Simulation summary

DFT (PBEsol) run on hydroxylated (-111)-oriented monoclinic HfO2 surface with 2.3 × 10¹⁴ terminal and 2.3 × 10¹⁴ bridging OH per cm², band of the bend of OH bonded to two Hf (the 2nd highest in wavenumber of 5 such; one mode per cell) at the reacting site after the step O-H* + HfBr4 → O-HfBr3* + HBr, A_cell = 1.3 nm² (remark: not checked against measurements; the product may have lower forms) finished: IIR per cell (E ⊥ surface) = 10 km/mol
DFT (PBEsol) run on β-Si3N4(0001) with 6.0 NH2 and 6.0 NH per nm², band of the torsion of CH3 bonded to N (the lower in wavenumber of 2 such; one mode per cell) at the reacting site after the step N-H* + HfCp(NMe2)3 → N-Hf(C5H5)(NMe2)2* + HNMe2, 1.5 nm² cell (remark: not checked against measurements; the product may have lower forms; less sure, as it couples to atoms that were held) finished: IIR per cell (E ⊥ surface) = 0.0 km/mol
r2SCAN+rVV10 run on hydroxylated MgO(111), with 13.1 bridging OH per nm², band of the O-H stretch of weakly hydrogen-bonded OH bonded to three Mg (one mode per cell) at the reacting site after the step O-H* + MoO2Cl2 → O-MoO2Cl* + HCl, A_cell = 0.9 nm² (remark: not checked against measurements; the product may have lower forms) finished: IIR per cell (E ⊥ surface) = 64 km/mol
r2SCAN+rVV10 run on NH2/H-terminated AlN(10-10) (one NH2 on each surface Al, one H on each surface N), band of the rock of CH3 bonded to N (mixed with the rock of CH3 bonded to C; the highest in wavenumber of 3 such; 3 modes per cell) at the reacting site after the step N-H* + Hf(NEtMe)4 → N-Hf(NEtMe)3* + HNEtMe, A_cell = 0.9 nm² (remark: not checked against measurements; noisy force constants; the product may have lower forms) finished: IIR per cell (E ⊥ surface) = 4.8 km/mol
DFT (PBEsol) run on otherwise H-passivated Si(001)-(2×1) surface, band of the umbrella of CH3 bonded to Ge (one mode per cell) at the reacting site after the step SiH3CH3(g) → SiH3* + CH3* (at neighbouring atoms of two dimers in one row (bare Ge and bare Ge)), A_cell = 2.4 nm² (remark: not checked against measurements; the product may have lower forms) finished: IIR per cell (E ⊥ surface) = 2.1 km/mol
r2SCAN+rVV10 run on alpha-cristobalite SiO2 (101) surface carrying 4.9 × 10¹⁴ single silanols/cm², band of the antisymmetric C-H stretch of CH3 bonded to N (the 3rd highest in wavenumber of 3 such; one mode per cell) at the reacting site after the step O-H* + Hf(NEtMe)4 → O-Hf(NEtMe)3* + HNEtMe, A_cell = 1.6 nm² (remark: not checked against measurements; the product may have lower forms) finished: IIR per cell (E ⊥ surface) = 20 km/mol
r2SCAN+rVV10 run on amorphous Si2N2O with 1.7 NH2, 3.4 OH and 3.4 NH per nm², band of the O-H stretch of hydrogen-bonded OH bonded to Si (mixed with the N-H stretch of hydrogen-bonded NH bonded to two Si; the lower in wavenumber of 2 such; one mode per cell), 1.2 nm² cell (remark: not checked against measurements; one small patch, and a learned potential made the glass) finished: IIR per cell (E ⊥ surface) = 18 km/mol
rev-vdW-DF2 run on hydroxylated rutile SnO2(110), with 4.7 terminal OH and 4.7 bridging OH per nm², band of the O-H stretch of hydrogen-bonded OH bonded to two Sn (6 modes per cell), A_cell = 1.3 nm² (remark: not checked against measurements) finished: IIR per cell (E ⊥ surface) = 250 km/mol